crystal; space group; theory; remark; heat of formation [eV/atom]
Nb2MoO6; P-31m; LDA; doubtful: it includes the strain energy of another functional's geometry; -2.62